At the ωB97M-V//ωB97X-D3(BJ) level, the gas-phase dissociative electron attachment e⁻ + Co(SiH3)(CO)2 → Co(CO)2 + SiH3⁻ (remark: not checked against measurements; the double hybrid and the other functionals disagree; a ground state's spin is unsure) shows a thermochemical onset at 0 K of 0.54 eV.
At the PBE0-D3(BJ)//ωB97X-D3(BJ) level, the appearance of Cl⁺ from gaseous TiH2Cl2 under electron impact (co-products: TiH2Cl + 2 e⁻) (remark: not checked against measurements) shows a thermochemical onset at 0 K of 17.28 eV.
At the B2GP-PLYP-D3(BJ)//ωB97X-D3(BJ) level, the electron-induced dipolar dissociation of gaseous CF3CHFCHF2 into F⁻ and rearranged CHF2CHCF3⁺ (parent molecule: 1,1,1,2,3,3-hexafluoropropane) (remark: not checked against measurements) shows a thermochemical onset at 0 K of 10.33 eV.
According to B2GP-PLYP-D3(BJ)//ωB97X-D3(BJ), dissociative electron attachment to gas-phase NbF4(NCO) yielding F⁻ and NbF3(NCO) (remark: not checked against measurements) has a thermochemical onset at 0 K of 1.86 eV.
At the CCSD(T)//ωB97X-D3(BJ) level, the appearance of F⁺ from gaseous BFCl2 under electron impact (co-products: BCl2 + 2 e⁻) (remark: not checked against measurements) shows a thermochemical onset at 0 K of 24.42 eV.
At the CCSD(T)//ωB97X-D3(BJ) level, the gas-phase electron-impact dissociative ionization e + CHFBr → CFBr⁺ + H + 2e (remark: not checked against measurements) shows a thermochemical onset at 0 K of 13.07 eV.
At the CCSD(T)//ωB97X-D3(BJ) level, e + ScCl2(SH) → SH + ScCl2+ + 2e (dissociative ionization, gas phase) (remark: not checked against measurements) shows a thermochemical onset at 0 K of 11.16 eV.
At the PBE0-D3(BJ)//ωB97X-D3(BJ) level, the gas-phase dissociative ionization e⁻ + CH2ClBr → CH2Br⁺ + Cl + 2 e⁻ shows a thermochemical onset at 0 K of 12.05 eV.
At the CCSD(T)//ωB97X-D3(BJ) level, the gas-phase ion-pair formation e⁻ + Ni(C2H4) → Ni⁻ + C2H4⁺ + e⁻ (remark: not checked against measurements; some of this molecule's thresholds have a large triples correction) shows a thermochemical onset at 0 K of 10.92 eV.
At the CCSD(T)//ωB97X-D3(BJ) level, the gas-phase dissociative electron attachment e⁻ + Ir(SiH3)(CO)2 → Ir(SiH3)(CO)⁻ + CO (remark: not checked against measurements; includes a large, rough spin-orbit shift) shows a thermochemical onset at 0 K of -0.10 eV.
According to ωB97M-V//ωB97X-D3(BJ), the appearance of Cl⁺ from gaseous NbCl4(NCO) under electron impact (co-products: NbCl3(NCO) + 2 e⁻) (remark: not checked against measurements) has a thermochemical onset at 0 K of 15.82 eV.
According to B2GP-PLYP-D3(BJ)//ωB97X-D3(BJ), the gas-phase dissociative electron attachment e⁻ + Co(C2Me2)(CO)(NO) → Co(C2Me2)(CO)⁻ + NO (C2Me2: 2-butyne) (remark: not checked against measurements; a ground state's spin is unsure; spin-contaminated) has a thermochemical onset at 0 K of 1.91 eV.
At the B2GP-PLYP-D3(BJ)//ωB97X-D3(BJ) level, the TiCl4⁻ + NH3 channel of dissociative attachment to TiCl4(NH3) in the gas phase (remark: not checked against measurements) shows a thermochemical onset at 0 K of -1.99 eV.
According to r²SCAN-D4//ωB97X-D3(BJ), the gas-phase dissociative electron attachment e⁻ + CHF2CHF → CHF2⁻ + CHF (parent molecule: 1,2,2-trifluoroethyl radical) (remark: not checked against measurements) has a thermochemical onset at 0 K of 3.36 eV.
According to B2GP-PLYP-D3(BJ)//ωB97X-D3(BJ), the gas-phase electron-impact dissociative ionization e + ReOF → ReO⁺ + F + 2e (remark: not checked against measurements; a ground state's spin is unsure) has a thermochemical onset at 0 K of 14.65 eV.
At the PBE0-D3(BJ)//ωB97X-D3(BJ) level, the gas-phase dissociative ionization e⁻ + SnMe2(vinyl) → SnMe(vinyl) + CH3⁺ + 2 e⁻ (remark: not checked against measurements) shows a thermochemical onset at 0 K of 11.61 eV.
According to r²SCAN-D4//ωB97X-D3(BJ), the reaction TiCl(NH2)(g) + e⁻ → TiCl(g) + NH2⁺(g) + 2e⁻ (remark: not checked against measurements) has a thermochemical onset at 0 K of 15.01 eV.
At the ωB97M-V//ωB97X-D3(BJ) level, the gas-phase ion-pair formation e⁻ + PH2(OtBu) → PH(OtBu)⁺ + H⁻ + e⁻ (remark: not checked against measurements) shows a thermochemical onset at 0 K of 9.77 eV.
According to PBE0-D3(BJ)//ωB97X-D3(BJ), the gas-phase dissociative ionization e⁻ + Cu(acac)(SMe2) → Cu(acac)⁺ + Me2S + 2 e⁻ (acac: acetylacetonato) (remark: not checked against measurements; the double hybrid and the other functionals disagree) has a thermochemical onset at 0 K of 8.84 eV.
At the CCSD(T)//ωB97X-D3(BJ) level, the gas-phase electron-impact dissociative ionization e + CoOI2 → CoI2⁺ + O + 2e (remark: not checked against measurements; a ground state's spin is unsure) shows a thermochemical onset at 0 K of 11.40 eV.
At the r²SCAN-D4//ωB97X-D3(BJ) level, the gas-phase dissociative electron attachment e⁻ + Mo(EtCp)(CO)(NO) → Mo(EtCp)(CO)⁻ + NO (remark: not checked against measurements; a ground state's spin is unsure) shows a thermochemical onset at 0 K of 2.84 eV.
According to CCSD(T)//ωB97X-D3(BJ), the appearance of H⁺ from gaseous LaH2(OH) under electron impact (co-products: LaH(OH) + 2 e⁻) (remark: not checked against measurements) has a thermochemical onset at 0 K of 16.45 eV.
At the ωB97M-V//ωB97X-D3(BJ) level, the gas-phase dissociative electron attachment e⁻ + HfCl(OMe)3 → Hf(OMe)3⁻ + Cl (remark: not checked against measurements) shows a thermochemical onset at 0 K of 5.11 eV.
At the ωB97M-V//ωB97X-D3(BJ) level, the appearance of Br⁺ from gaseous YBr3 under electron impact (co-products: YBr2 + 2 e⁻) (remark: not checked against measurements) shows a thermochemical onset at 0 K of 16.33 eV.
According to B2GP-PLYP-D3(BJ)//ωB97X-D3(BJ), the gas-phase dissociative electron attachment e⁻ + ZnMe(nPr) → ZnMe⁻ + nPr (remark: not checked against measurements) has a thermochemical onset at 0 K of 2.09 eV.
At the CCSD(T)//ωB97X-D3(BJ) level, the gas-phase electron-impact dissociative ionization e + GeOI2 → GeI2⁺ + O + 2e (remark: not checked against measurements) shows a thermochemical onset at 0 K of 12.60 eV.
At the PBE0-D3(BJ)//ωB97X-D3(BJ) level, the gas-phase dissociative ionization e⁻ + W(CO)5(CNMe) → W(CO)4(CNMe)⁺ + CO + 2 e⁻ (CNMe: methyl isocyanide) (remark: not checked against measurements) shows a thermochemical onset at 0 K of 9.50 eV.
At the PBE0-D3(BJ)//ωB97X-D3(BJ) level, the gas-phase dissociative electron attachment e⁻ + PH(tBu) → P(tBu) + H⁻ (remark: not checked against measurements) shows a thermochemical onset at 0 K of 2.56 eV.
According to CCSD(T)//ωB97X-D3(BJ), the gas-phase dissociative ionization e⁻ + C3F6 → CF3CFCF⁺ (rearranged) + F + 2 e⁻ (parent molecule: hexafluoropropene) has a thermochemical onset at 0 K of 12.96 eV.
At the B2GP-PLYP-D3(BJ)//ωB97X-D3(BJ) level, the gas-phase dissociative ionization e⁻ + MoMeCl2 → MoCl2⁺ + CH3 + 2 e⁻ (remark: not checked against measurements) shows a thermochemical onset at 0 K of 11.04 eV.
At the CCSD(T)//ωB97X-D3(BJ) level, the gas-phase dissociative electron attachment e⁻ + NHMe → CH3 + NH⁻ (parent molecule: methylaminyl radical) (remark: not checked against measurements) shows a thermochemical onset at 0 K of 2.94 eV.
At the r²SCAN-D4//ωB97X-D3(BJ) level, the gas-phase electron-impact dissociative ionization e + NbCl4(NCO) → NbCl3(NCO)⁺ + Cl + 2e (remark: not checked against measurements) shows a thermochemical onset at 0 K of 10.61 eV.